pristine p(2×2)-reconstructed Si(100) with buckled dimers, intact adsorbed EtNH2, surface concentration Γ = 0.85 nm⁻²; r2SCAN on r2SCAN+rVV10 geometries; adsorbate-induced vacuum level shift relative to the adsorbate-free surface -1.02 eV